First-principles data

amorphous oxide with a metal composition of In:Ga:Zn = 1:1:2, O vacancy (charge +1; the missing O was bonded to 1 In, 1 Ga and 1 Zn; nearest metals Ga at 1.6 Å, In at 2.0 Å, Zn at 2.4 Å, Zn at 3.2 Å and Zn at 3.3 Å) / LAK on r²SCAN geometries (remark: not checked against measurements; a learned potential made the glass; this form is never the stable one in HSE06) / rms width of the whole ESR spectrum from In, Ga and H hyperfine coupling: 97.1 mT / rms width of the whole ESR spectrum from In, Ga and H hyperfine coupling with the dominant nucleus omitted: 59.2 mT / spin PR (fraction of the ~160-atom supercell): 0.043
surface-bound CH3C on the mixed Al/Sc-terminated (111) plane of Al3Sc, surface cell area 1.16 nm² / RPBE//rev-vdW-DF2 (remark: not checked against measurements; the surface itself rearranges) / average formation energy per adsorbate at a coverage of 5.2 nm⁻², relative to gas-phase CH4 and H2: 2.70 eV / average formation energy per adsorbate at a coverage of 6.0 nm⁻², relative to gas-phase CH4 and H2: 2.71 eV / average formation energy per adsorbate at a coverage of 8.6 nm⁻², relative to gas-phase CH4 and H2: 3.03 eV / average formation energy per adsorbate at a coverage of 9.5 nm⁻², relative to gas-phase CH4 and H2: 3.13 eV
gas-phase ion-pair formation e⁻ + SiH2(OMe) → SiH2⁻ + OCH3⁺ (rearranged) + e⁻ / ωB97M-V//ωB97X-D3(BJ) (remark: not checked against measurements) / 0 K thermochemical limit for the reaction: 9.75 eV
the gas-phase dissociative ionization e⁻ + Hf(CH2tBu)Cl3 → Hf(CH2tBu)Cl2 + Cl⁺ + 2 e⁻ / PBE0-D3(BJ)//ωB97X-D3(BJ) (remark: not checked against measurements) / 0 K thermochemical limit for the reaction: 18.32 eV
tetragonal rutile SnO2, H interstitial (H_i), q = +1, w/o free-carrier scattering, directional avg. / HSE06 (partly with r²SCAN force constants) + T-matrix and Boltzmann transport (remark: the same calculation in r2SCAN missed its lab check on dopants that give free carriers; the defect's scattering is probably a little low) / threshold defect concentration (10% decrease in lattice thermal conductivity κ_lat, 300 K): 9.2e+19 cm^-3
perovskite SrTiO3 supercell of 8 formula units with 1 Ti replaced by Sc and 1 H added interstitially, stress-free P1 cell, most stable ordering found, pseudocubic frame with a ≤ b ≤ c / r²SCAN+rVV10 (remark: this method missed its lab check; the cell is polar, so this may be a frozen ferroelectric's response; omits the quantum motion that keeps real SrTiO3 non-polar) / ω_soft (E ∥ a): 113 cm^-1 / soft-mode frequency along the b axis: 36 cm^-1 / soft-mode frequency (E ∥ c): 149 cm^-1 / Δε_soft/ε_ion along a: 0.16 / soft-mode share of the b-axis lattice permittivity: 0.40 / fractional soft-mode contribution to ε_ion along c: 0.11
gallium zinc oxide (amorphous, 2 Ga per 1 Zn), Ga atom (bonded to 4 O; 3.55 Å from the defect) at an O vacancy holding one H (charge -1; as H on metal; the missing O was bonded to 3 Ga; nearest metals Ga at 1.9 Å, Ga at 1.9 Å, Ga at 2.3 Å, Zn at 3.2 Å and Ga at 3.3 Å) / HSE06 on r²SCAN geometries (remark: such values missed their lab check; a learned potential made the glass; metals trap two of the electrons, and in HSE06 such forms are almost never as stable as charge +1) / ⁷¹Ga quadrupolar coupling constant C_Q: 22.7 MHz
gaseous TaCl5(SMe2), name: pentachloro(dimethyl sulfide)tantalum / r²SCAN-D4//ωB97X-D3(BJ) (remark: not checked against measurements) / vertical IE: 9.51 eV / EA_vert: 1.81 eV / adiabatic electron affinity: 2.15 eV / vertical detachment energy of the anion: 2.40 eV